Σ83 (735)[11-2] symmetric tilt grain boundary in fcc Au by r2SCAN -> closest Au-Au approach 2.71 Å